Q: What does ωB97X-D3(BJ) give for gaseous Rh(O2CH)3 (name: tris(formato)rhodium)?
A: The zero-point vibrational energy is 2.041 eV.

Q: What does ωB97X-D3(BJ) give for gaseous Sc(SH)⁺ (doublet, cation of: (sulfanyl)scandium)?
A: The zero-point vibrational energy is 0.223 eV.

Q: What does ωB97X-D3(BJ) give for gaseous HfF4(NHMe2)⁺ (doublet, in loosely held pieces, cation of: (dimethylamine)tetrafluorohafnium)?
A: The zero-point vibrational energy is 2.707 eV.

Q: What does ωB97X-D3(BJ) give for gaseous InMe3(NCMe) (name: (acetonitrile)trimethylindium)?
A: The zero-point vibrational energy is 4.157 eV.

Q: What does ωB97X-D3(BJ) give for gaseous HfCl2⁻ (doublet, anion of: hafnium dichloride)?
A: The zero-point vibrational energy is 0.045 eV.

Q: What does ωB97X-D3(BJ) give for gaseous Pt(CO)2(NH3)⁻ (doublet, in loosely held pieces, anion of: amminedicarbonylplatinum)?
A: The zero-point vibrational energy is 1.382 eV.

Q: What does ωB97X-D3(BJ) give for gaseous HfOI (name: iodooxohafnium)?
A: The zero-point vibrational energy is 0.082 eV.

Q: What does ωB97X-D3(BJ) give for gaseous B(OEt)3⁺ (doublet, cation of: triethoxyborane (TEB))?
A: The zero-point vibrational energy is 5.844 eV.

Task: estimate the ωB97X-D3(BJ) result for gaseous TaCl4(dmp)⁻ (doublet, anion of: tetrachloro(3-dimethylaminopropyl)tantalum).
Answer: zero-point vibrational energy 4.754 eV

Task: estimate the ωB97X-D3(BJ) result for gaseous Al(SiH3)3⁺ (doublet, cation of: tris(silyl)aluminium).
Answer: zero-point vibrational energy 2.027 eV

Q: What does ωB97X-D3(BJ) give for gaseous MoHCl⁺ (sextet, rearranged, cation of: chlorohydridomolybdenum)?
A: The zero-point vibrational energy is 0.225 eV.

Task: estimate the ωB97X-D3(BJ) result for gaseous Co(MeCp)2⁺ (singlet, cation of: bis(methylcyclopentadienyl)cobalt).
Answer: zero-point vibrational energy 6.237 eV

Q: What does ωB97X-D3(BJ) give for gaseous AlCl(NMe3)⁺ (doublet, cation of: chloro(trimethylamine)aluminium)?
A: The zero-point vibrational energy is 3.428 eV.

Task: estimate the ωB97X-D3(BJ) result for gaseous GeH2(iBu)⁻ (singlet, anion of: dihydrido(isobutyl)germanium).
Answer: zero-point vibrational energy 3.661 eV

Task: estimate the ωB97X-D3(BJ) result for gaseous Si(CF3)F2⁻ (singlet, anion of: difluoro(trifluoromethyl)silicon).
Answer: zero-point vibrational energy 0.501 eV, lowest vibrational frequency in the harmonic approximation 50 cm⁻¹ and highest normal-mode frequency (harmonic) 1201 cm⁻¹

Task: estimate the ωB97X-D3(BJ) result for gaseous BHI2 (name: diiodoborane).
Answer: zero-point vibrational energy 0.359 eV

Q: What does ωB97X-D3(BJ) give for gaseous TaF(OH) (name: fluoro(hydroxo)tantalum) (remark: a ground state's spin is unsure)?
A: The zero-point vibrational energy is 0.394 eV, the lowest vibrational frequency in the harmonic approximation is 51 cm⁻¹ and the highest normal-mode frequency (harmonic) is 4019 cm⁻¹.

Q: What does ωB97X-D3(BJ) give for gaseous YH(OMe)2⁻ (doublet, anion of: hydridodimethoxoyttrium)?
A: The zero-point vibrational energy is 2.324 eV.

Q: What does ωB97X-D3(BJ) give for gaseous PbI3⁺ (singlet, rearranged, cation of: lead triiodide)?
A: The zero-point vibrational energy is 0.045 eV.

Q: What does ωB97X-D3(BJ) give for gaseous Hf(NMe2)(OH)3⁺ (doublet, cation of: (dimethylamido)trihydroxohafnium)?
A: The zero-point vibrational energy is 3.240 eV.

Task: estimate the ωB97X-D3(BJ) result for gaseous NiO2⁺ (doublet, cation of: nickel dioxide).
Answer: zero-point vibrational energy 0.074 eV

Q: What does ωB97X-D3(BJ) give for gaseous [MgBr2]2 (name: magnesium dibromide dimer)?
A: The zero-point vibrational energy is 0.145 eV, the lowest vibrational frequency in the harmonic approximation is 16 cm⁻¹ and the highest normal-mode frequency (harmonic) is 482 cm⁻¹.

Q: What does ωB97X-D3(BJ) give for gaseous Mo(NCMe)2⁺ (sextet, cation of: bis(acetonitrile)molybdenum)?
A: The zero-point vibrational energy is 2.564 eV.

Q: What does ωB97X-D3(BJ) give for gaseous c-C4H8 (name: cyclobutane)?
A: The zero-point vibrational energy is 3.042 eV.